MgInAlAs2Te [P63mc] by r2SCAN+rVV10 => crystal density 4.45 g/cm^3, energy relative to competing phases 71 meV per atom, cohesive energy 3.40 eV per atom
ThTiN2(001) surface [Pmmn, orthorhombic] by DFT-r2SCAN => γ_surf 1.52 J/m^2
LiVMoS4 [Pmma] by DFT-r2SCAN => V/N 16.6 Å³/atom
Pd6AuAl(112) surface [P4/mmm, tetragonal] by RPBE => DFT (RPBE) adsorption energy for H* -0.39 eV, OH adsorption energy using the revised PBE functional of Hammer, Hansen and Nørskov 0.04 eV, H adsorption energy minus OH adsorption energy (RPBE) -0.43 eV
AcVO4 [Pnma] by r2SCAN+rVV10 => calculated minimum direct energy gap 4.16 eV
FePt2 [Immm, orthorhombic] by DFT-r2SCAN => ΔE_f -0.28 eV per atom
ZnAl2P2S [P3m1, trigonal] by DFT-r2SCAN => net magnetic moment μ 0.00 μ_B/atom
HfAuIn [F-43m, cubic] by DFT (LDA) => shear elastic modulus 60 GPa, elastic modulus (E) 158 GPa
CoNi(10-14) surface [R-3m, rhombohedral] by DFT-r2SCAN => workfunction 4.95 eV
SrNdGaO4 [Cmcm, orthorhombic] by DFT-r2SCAN => conduction-band density of states effective mass 0.52 m_e, DOS effective mass m_d* for holes 5.49 m_e, average hole effective mass (r2SCAN) 2.34 m_e, minimum energy separation to the next conduction band for states near the CBM 0.94 eV, lightest principal electron mass 0.47 m_e, m*_e along the heaviest axis 0.64 m_e
Pt2Sc2O7 [C2/c, monoclinic] by DFT-r2SCAN => net magnetic moment μ 0.00 μ_B/atom
BeZnPo2 [I-42d, tetragonal] by DFT-r2SCAN => crystal density 7.23 g/cm^3, energy relative to competing phases 6 meV per atom, cohesive energy 2.62 eV per atom
Sr2Cd2P2Se [R-3m, rhombohedral], neutral missing selenium atom (v(Se)), Se-rich by DFT-r2SCAN => ΔE_f 5.07 eV
AlGeAsO6 [P42nm] by DFT-HSE06 => calculated minimum direct energy gap 3.93 eV, calculated energy gap including spin-orbit interaction 3.93 eV
NaCa6GdF16 [Cm, monoclinic] by DFT-r2SCAN => ΔE_f -4.13 eV per atom
Ba2Th3O8 [P-1], (02-1) surface by DFT-r2SCAN => γ_surf 0.75 J/m^2
CdZnSn2N4 [Pmn2_1, orthorhombic] by DFT-HSE06 => calculated minimum direct energy gap 0.85 eV, calculated energy gap including spin-orbit interaction 0.85 eV
La8Sc8SbAsSe20Br2 [P1, triclinic] by DFT-r2SCAN => shear elastic modulus 30 GPa, elastic modulus (E) 77 GPa
LiCu3(0001) surface [P6_3/mmc, hexagonal] by RPBE (remark: relaxed again to a volume 9% larger than its try's) => DFT (RPBE) adsorption energy for H* -0.15 eV, OH adsorption energy using the revised PBE functional of Hammer, Hansen and Nørskov -0.29 eV, H adsorption energy minus OH adsorption energy (RPBE) 0.14 eV
Ti6C2O [P4_2/mnm, tetragonal] by DFT-r2SCAN => B_0 196 GPa
ZrCuGe [I4/mmm, tetragonal] by DFT-PBEsol => average formation energy E_f for a vacancy set 2.41 eV
Cs2SnSeS2 [C2/m, monoclinic] by r2SCAN+rVV10 => V/N 36.7 Å³/atom
Y2Te2Se [R-3m, rhombohedral] by HSE06+D3 => calculated energy gap 1.04 eV
SrBiNiTaO6 [R3] by DFT-HSE06 => calculated energy gap 3.87 eV